| Crystal | Space group | Case | Theory | Remark | Result | experimental value |
|---|---|---|---|---|---|---|
| NbCuAl2 | P4/mmm, tetragonal | Zn_Cu defect, 1 of 8 replaced | hybrid DFT (HSE06) | doubtful: it includes the strain energy of another functional's geometry | substitution energy 0.00 eV | - |
| ZrTaO4 | P2_1/c, monoclinic | - | hybrid DFT (HSE06) | - | density of states within about 0.4 eV of the Fermi level 0.397 states/eV per atom | - |
| Tl3AsSeS2 | Cm, monoclinic | - | DFT (LDA) | doubtful: it includes the strain energy of another functional's geometry | energy of mixing from Tl3AsSe3 and Tl3AsS3 in the R3m structure 0.770 meV/atom | - |
| CoAl11 | P-3m1 | neutral Al-on-Co antisite, 48-atom cell | DFT-PBEsol | doubtful | net spin moment of the cell 0.831 μB | - |
| WPt14Pd | P4/mmm, tetragonal | - | optB86b-vdW | - | density of states within about 0.4 eV of the Fermi level 1.223 states/eV per atom | - |
| ordered Mg0.25Zn0.75Pd | P4/mmm, tetragonal | - | HSE12s | - | density of states within about 0.4 eV of the Fermi level 0.201 states/eV per atom | - |
| LuAgTe2 | P-3m1, trigonal | - | hybrid DFT (HSE06) | - | theoretical band gap 1.34 eV | - |
| ScAuAl | P-62c, hexagonal | - | DFT (r2SCAN) | - | density of states within about 0.4 eV of the Fermi level 0.409 states/eV per atom | - |
| BaZnSe2 | Pnma, orthorhombic | - | PET-MAD-S 1.6 (machine-learned potential) | - | shear modulus (Hill average) 18.89 GPa; Young's modulus (Hill average) 48.77 GPa; Poisson's ratio (Hill average) 0.291; longitudinal speed of sound in a polycrystal 3.545 km/s; transverse speed of sound in a polycrystal 1.925 km/s; elastic Debye temperature 207.2 K | - |
| Y2ScZn | P4mm, tetragonal | - | DFT (r2SCAN) | - | volume 26.0 Å³/atom | - |
| In6TaVO8 | Pmm2, orthorhombic | - | MS1 | doubtful: it includes the strain energy of another functional's geometry | formation energy -1.54 eV/atom | - |
| InGa3TeSe3 | P3m1, trigonal | Cl_Se defect (site 2 of 3), 1 of 12 replaced | rVV10 | doubtful | net spin moment of the cell 0.106 μB; largest spin moment on one atom 0.010 μB | - |
| Sc8As3Te3Se | R-3m, rhombohedral | neutral V_Te defect, 30-atom cell, μ_i = μ_i(pure element) | MACE-MPA-0 (machine-learned potential) | - | formation energy 3.37 eV | - |
| TiTa5W6 | C2/m | neutral O interstitial, 24-atom cell | DFT (r2SCAN) | - | density of states within about 0.4 eV of the Fermi level 0.639 states/eV per atom | - |
| Cu2SnTe3 | Cm, monoclinic | S_Te defect (next to 3 Cu and 1 Sn), 1 of 15 replaced | mBEEF | doubtful: it includes the strain energy of another functional's geometry | substitution energy -0.09 eV | - |
| Zr4IrPt | P4/mcc, tetragonal | - | PET-MAD-S 1.6 (machine-learned potential) | without LO-TO splitting | highest zone-center phonon 219 cm-1 | - |
| (001)-oriented Ni2PtF8 surface | C2/m, monoclinic | film thickness 4.2 Å | DFT (r2SCAN) | not the ground state | largest spin moment on one atom 1.698 μB | - |
| Ti5VAg8 | Cmmm, orthorhombic | - | DFT (r2SCAN) | not the ground state; doubtful | density 8.108 g/cm³; mean distance to the nearest neighbour 2.788 Å; lattice constant a 4.666 Å; lattice constant b 21.66 Å; lattice constant c 4.673 Å; mean distance from Ti to its 14 nearest neighbours 2.992 Å | - |
| (100)-oriented V2PtSi2 surface | P4/mbm, tetragonal | film thickness 6.2 Å | DFT-PBEsol | - | surface energy 2.45 J/m2 | - |
| L21 Co2MnGa | - | - | r²SCAN+SOC | - | density of states within about 0.4 eV of the Fermi level 0.787 states/eV per atom; largest spin moment on one atom 3.035 μB; largest orbital moment on one atom, in size 0.012 μB | ordered moment = 3 μB (L21, for Mn) |
| TaMoS2Se2 | Pmc21 | neutral Se-on-S antisite (next to 1 Mo and 2 Ta), 24-atom cell | r²SCAN+D3(BJ) | - | mean outward shift of the defect site's first shell of neighbours 0.061 Å; largest shift of a host atom 0.083 Å | - |
| (001)-oriented Ta4In surface | I4/m, tetragonal | film thickness 3.5 Å | DFT-PBEsol | doubtful | density of states within about 0.2 eV of the Fermi level 1.005 states/eV per atom | - |
| MgZn5S5Se | Pm, monoclinic | neutral V_S defect (site 5 of 5), 24-atom cell, μ_i = μ_i(pure element) | PET-OMAD-S (machine-learned potential) | - | formation energy 3.64 eV | - |
| (11-20)-oriented Sc3HfSn2C2 surface | P3m1, trigonal | film thickness 6.7 Å | DFT (r2SCAN) | - | surface energy 1.73 J/m2 | - |